DFT results

At the rVV10 level, Bi2Sb2S2TeSe3 (space group Cm, No. 8) shows a cell volume per atom of 29.2 Å3/atom.